r2SCAN+rVV10 predicts that a top Ti atom (originally bonded to 5 O) carrying 4 OCH3 (the surface has 4 H on its O atoms) on bare rutile-phase TiO₂(110) slab (A = 1.15 nm² per surface cell) (remark: a state may be metastable; sensitive to the slab's thickness) has a QTAIM charge of the Ti atom of 2.32 e, a summed ligand Bader charge of -2.32 e, an outward displacement of the Ti atom of 2.20 Å, a shortest Ti-surface bond distance, d_min of 1.94 Å and a CN of Ti to the surface (remaining bonds, excluding ligands) of 2. r2SCAN meta-GGA predicts that Ge-site Ti (TiGe) in GeSi₃ in P4̄m2 (atomically ordered alloy) (remark: may be far off, from a poor partition) has a Bader charge on Ti for defect charge state q = 0 of 1.25 e.